{"compound": "TiTa3Al2C2", "space_group": "P3m1, #156", "system": "N substituting for C (next to 6 Ta), substitution level 1/8", "method": "DFT (PBEsol)", "substitution energy [eV]": -0.73}
{"compound": "NiCu2Li", "space_group": "P4/mmm, #123", "system": "Ga substituting for Li, substitution level 1/8", "method": "DFT (PBE)", "remark": "doubtful: it includes the strain energy of another functional's geometry", "substitution energy [eV]": -0.94}